Calculated properties

At the optB88-vdW level, neutral antisite Ca on the Rh sublattice (Ca_Rh) in rhombohedral Ca2RhIn3 in R-3m (24-atom supercell) shows a density of electronic states g(E) within roughly 0.4 eV on either side of the Fermi level of 0.529 states/eV per atom. At the WC level, a Cd substitutional on Al (Cd_Al) in tetragonal NbCo3Al2 in P4/mmm (1-in-8 replacement) shows a density of electronic states g(E) within roughly 0.4 eV on either side of the Fermi level of 0.738 states/eV per atom. According to DFT-r2SCAN, S substituting for Br in K2OsBr6 in Fm-3m (16.7% S) has a density of electronic states g(E) within roughly 0.4 eV on either side of the Fermi level of 0.446 states/eV per atom. At the DFT-r2SCAN level, a neutral Cd interstitial in EuCd11 in I41/amd (24-atom cell) shows a density of electronic states g(E) within roughly 0.4 eV on either side of the Fermi level of 0.500 states/eV per atom, a spin polarization P close to the Fermi level of 45.32 %, a net spin magnetic moment per cell of 14.18 μB and a largest local spin magnetic moment μ_spin of 6.552 μB. At the DFT-r2SCAN level, monoclinic Al2B3P4As in Cm shows a density of electronic states g(E) within roughly 0.4 eV on either side of the Fermi level of 0.081 states/eV per atom. At the SG4 level, the neutral In vacancy (V_In) in hexagonal Nb4InSiC2 in P-6m2 (32-atom supercell) shows a density of electronic states g(E) within roughly 0.4 eV on either side of the Fermi level of 0.498 states/eV per atom. According to DFT-PBEsol, a Co substitutional on Ni (Co_Ni) in tetragonal YbNi2Si2 in I4/mmm (1-in-10 replacement) (remark: doubtful: the average over energy may be far from the value at the Fermi level itself, and can even change the other way) has a density of electronic states g(E) within roughly 0.4 eV on either side of the Fermi level of 2.461 states/eV per atom. According to TPSS, a N substitutional on C (N_C) (site 8 of 8) in rhombohedral ordered Hf0.5Ti0.5C in R3m (12.5% N doping) has a density of electronic states g(E) within roughly 0.4 eV on either side of the Fermi level of 0.178 states/eV per atom. At the DFT-r2SCAN level, a Lu substitutional on vanadium (Lu_V) in rutile VO2 in P42/mnm (1-in-8 replacement) shows a density of electronic states g(E) within roughly 0.4 eV on either side of the Fermi level of 0.369 states/eV per atom, a spin polarization P close to the Fermi level of 99.25 %, a net spin magnetic moment per cell of 6 μB and a largest local spin magnetic moment μ_spin of 0.939 μB. At the r2SCAN+SOC level, the neutral Sn vacancy (V_Sn) (site 2 of 3) in orthorhombic Ni2InSn in Pmm2 (24-atom supercell) shows a density of electronic states g(E) within roughly 0.4 eV on either side of the Fermi level of 0.516 states/eV per atom. At the DFT-PBEsol level, an Au substitutional on Cu (Au_Cu) in tetragonal Y3Cu in P4/mmm (12.5% Au doping) shows a density of electronic states g(E) within roughly 0.4 eV on either side of the Fermi level of 1.307 states/eV per atom. According to vdW-DF3-opt2, tetragonal Sc2Zr2BiAs in I4mm has a density of electronic states g(E) within roughly 0.4 eV on either side of the Fermi level of 0.879 states/eV per atom.